First-principles data

| formula | symmetry | case | method | remark | ΔE$_{f}$ [eV atom⁻¹] |
|---|---|---|---|---|---|
| S$_{4}$SeTe$_{3}$Tl$_{8}$ | Cmm2, #35 | - | rSCAN | doubtful: it includes the strain energy of another functional's geometry | -0.28 |
| MoSe$_{4}$Te$_{4}$W$_{3}$ | Pmm2, #25 | - | optB88-vdW | doubtful: it includes the strain energy of another functional's geometry | -0.26 |
| In$_{2}$NP | Pmc2$_{1}$, #26 | - | PET-MAD-S 1.6 (machine-learned potential) | - | -0.15 |
| MgZnO2 | R3m | - | r²SCAN | - | -2.23 |
| IrPb | P6/mmm, #191 | - | r²SCAN | - | 0.24 |
| As$_{7}$Ga$_{3}$In$_{4}$ | R3m, #160 | R3m ordered phase, 43% dissimilar pairs | GGA-PBE | - | -0.26 |
| La2Ag3Cu3Al4 | Amm2 | - | GGA-PBEsol | doubtful: it includes the strain energy of another functional's geometry | -0.35 |
| HfO$_{6}$RuSr$_{2}$ | P4/mmm, #123 | - | GGA-PBE | - | -2.58 |
| HfO$_{6}$Sr$_{2}$Ti | Fm-3m, #225 | - | SevenNet-0 (machine-learned potential) | - | -3.29 |
| Mo2NbS5Se | - | sheet | GGA-PBEsol | doubtful: it includes the strain energy of another functional's geometry | -0.97 |
| FePdSc | Imma, #74 | - | GGA-PBE | - | -0.44 |
| Al$_{4}$Cu$_{2}$NiRu | Pmmm, #47 | - | PET-OMat-S (machine-learned potential) | - | -0.47 |